First-principles data

Compound, Space group, Theory, Theoretical HOMO-LUMO energy gap ΔE_HL [eV]
Hg3Zn5S4Te4, Pm, HSE06 hybrid DFT, 0.330